Simulation summary

Compound & Symmetry & Case & experimental value & Theory & Remark & Result \\
\hline
Hf2TeO6 & P21/c & - & - & r²SCAN+rVV10 & - & magnetization M 0.00 μB/atom \\
MgSc₂GaZrN₅ & P3m1 & - & - & r²SCAN & - & formation enthalpy -1.58 eV per atom \\
MnScTiO₅ & Pnma & - & - & r²SCAN+U & - & atomic volume 12.1 Å³ per atom \\
Cs₃Mn₃InAsF₉ & I4̄2m & - & - & r²SCAN & - & atomic volume 17.6 Å³ per atom \\
Sr₃Cr₂O₆ & I4/mmm & - & - & r²SCAN+U & - & atomic volume 13.7 Å³ per atom \\
Ti₆VO₁₂ & P1 & (021̄) facet & - & r²SCAN & - & surface energy 0.95 J/m2 \\
MnSnVO₆ & P2₁2₁2 & - & - & r²SCAN+U+rVV10 & - & atomic volume 10.5 Å³ per atom \\
TbTiTaN₄ & Pnma & - & - & r²SCAN & - & density ρ 9.18 g/cm³; energy relative to competing phases 8 meV per atom \\
GaSi₃N₅ & Pm & - & - & r²SCAN & - & density ρ 3.89 g/cm³; energy relative to competing phases 52 meV per atom; cohesive energy of the solid 5.62 eV per atom \\
BiNi₂AlO₆ & P1̄ & - & - & r²SCAN+U+rVV10 & - & atomic volume 11.0 Å³ per atom \\
Ge6AsTe6Br3 & R3m & (11-20) surface & - & r²SCAN+rVV10 & - & surface energy 0.38 J/m2 \\
hafnium nitride (HfN) & P6₃/mmc & - & HfN (cubic, Fm-3m): cohesive energy = 7.57 eV per atom (atomization energy from thermochemical data at 298 K); HfN (fcc, Fm-3m): density = 13.84 g/cm³ (theoretical density) & r²SCAN & - & density ρ 13.75 g/cm³; cohesive energy of the solid 7.49 eV per atom; total DOS at the Fermi energy 0.099 per eV per atom \\
Ca₃MoO₅ & P1 & - & - & r²SCAN & the magnetic order is undecided & largest atomic magnetic moment 1.09 μB; saturation magnetization 0.20 T; energy of the lowest non-ferromagnetic order relative to the ferromagnetic state 0.0 meV per magnetic atom \\
Be₂As₂O₇ & Cmmm & - & - & PBEsol & - & density ρ 4.45 g/cm³; energy relative to competing phases 82 meV per atom \\
La₂FeAlO₆ & R3̄ & - & - & r²SCAN+U & - & density ρ 6.55 g/cm³; energy relative to competing phases 21 meV per atom \\
LiFeSe₂ & P4̄2m & - & - & r²SCAN+rVV10 & - & theoretical Eg^dir 1.51 eV \\
Co₂ClF₃ & P2/m & - & - & r²SCAN+U+rVV10 & - & formation enthalpy -1.98 eV per atom \\
ZnW₂O₅ & Pbca & - & - & r²SCAN & - & atomic volume 11.2 Å³ per atom \\
L21 Fe₂VAl & - & (100) facet, ISPIN = 1 & - & r²SCAN & may be polar & surface energy 3.85 J/m2 \\
InAl(BO₃)₂ & C2 & - & - & r²SCAN & - & magnetization M 0.00 μB/atom \\
Sc₅PdH₄ & P4/mmm & - & - & r²SCAN & - & atomic volume 14.2 Å³ per atom \\
SrCoMoN3 & P21/c & - & - & r²SCAN+rVV10 & - & largest atomic magnetic moment 1.98 μB; saturation magnetization 0.00 T; energy of the lowest non-ferromagnetic order relative to the ferromagnetic state -164 meV per magnetic atom \\
Ag2CuSbO4 & Cm & - & - & r²SCAN+rVV10 & - & formation enthalpy -0.90 eV per atom \\
Cu₃PdO₄ & Cmmm & - & - & r²SCAN+U & the magnetic order is undecided & magnetization M 0.00 μB/atom \\
Ru₂SO₆ & P1 & - & - & r²SCAN+rVV10 & - & largest atomic magnetic moment 0.77 μB; saturation magnetization 0.03 T; absolute spin polarisation at the Fermi level 22 % \\
Cs₂Ba₂OTe₂ & I4/mmm & - & - & HSE06 & - & theoretical band gap 3.37 eV \\
Nd₂Tb₄O₈(O₂) & C2/m & - & - & r²SCAN & - & formation enthalpy -3.53 eV per atom \\
La₂Pt₅Bi & P3̄m1 & - & - & r²SCAN & - & density ρ 13.34 g/cm³; energy relative to competing phases 145 meV per atom; cohesive energy of the solid 5.68 eV per atom; total DOS at the Fermi energy 0.49 per eV per atom \\
WN2 & P-6m2 & - & WN2 (hexagonal): density = 7700 kg/m³ & r²SCAN & - & density ρ 12.32 g/cm³; cohesive energy of the solid 6.21 eV per atom \\
Cs₄Au₃Sn & I4̄3m & - & - & r²SCAN & - & formation enthalpy -0.33 eV per atom \\
CaFeSi & P6̄m2 & - & - & r²SCAN & - & density ρ 3.24 g/cm³; energy relative to competing phases 260 meV per atom; cohesive energy of the solid 3.96 eV per atom \\
Li₂Co & R3̄m & - & - & r²SCAN & - & magnetization M 0.00 μB/atom \\